DFT results

V$_{5}$Mo (C2/m) was studied in HSE06, where its electronic density of states near the Fermi level (within about 0.2 eV) equals 1.060 states/eV per atom.
A thin (100)-oriented layer of SrPt$_{2}$ZnGe (ca. 9 Å thick, in the ordered crystal's own setting, outermost Pt sites occupied by Ir) was studied in PBEsol (remark: doubtful), where its electronic density of states near the Fermi level (within about 0.2 eV) equals 0.411 states/eV per atom.
Within MS1, the (100) surface of NbPd (C2/m) (9.1 Å film) is found to have an electronic density of states near the Fermi level (within about 0.2 eV) of 0.947 states/eV per atom.
YNiCuZn (11-20) (R3m) (8.3 Å slab) was studied in PBEsol, where its electronic density of states near the Fermi level (within about 0.2 eV) equals 0.602 states/eV per atom.
Within MS0, HfSeTe (C2/m) is found to have an electronic density of states near the Fermi level (within about 0.2 eV) of 0.079 states/eV per atom.
Within v2-sregTM, WMo (Amm2) is found to have an electronic density of states near the Fermi level (within about 0.2 eV) of 0.533 states/eV per atom.
The (100) surface of LaRhSn2 (Cmcm) (9.0 Å film) was studied in HSE12s, where its electronic density of states near the Fermi level (within about 0.2 eV) equals 0.577 states/eV per atom.
A thin (100)-oriented layer of TiNiSi$_{2}$ (ca. 11 Å thick, in the ordered crystal's own setting, outermost Ti sites occupied by Ta) was studied in PBEsol, where its electronic density of states near the Fermi level (within about 0.2 eV) equals 0.661 states/eV per atom.
Within HSE06, MnFeAl$_{2}$ (100) (I-4m2) (5.4 Å slab) is found to have an electronic density of states near the Fermi level (within about 0.2 eV) of 0.192 states/eV per atom, a spin polarization near the Fermi level of 2.36 % and a maximum atom-resolved spin moment of 4.043 Bohr magnetons.
Within BLYP, the (010) surface of WSi2C3 (Imm2) (4.8 Å film) is found to have an electronic density of states near the Fermi level (within about 0.2 eV) of 0.137 states/eV per atom.
HfTi$_{2}$Si$_{2}$ (100) (P4/mbm) (3.4 Å slab) was studied in r²SCAN+SOC, where its electronic density of states near the Fermi level (within about 0.2 eV) equals 1.323 states/eV per atom.
Within r2SCAN, Y$_{2}$PTe (11-20) (P6$_{3}$/mmc) (4.1 Å slab) is found to have an electronic density of states near the Fermi level (within about 0.2 eV) of 0.515 states/eV per atom.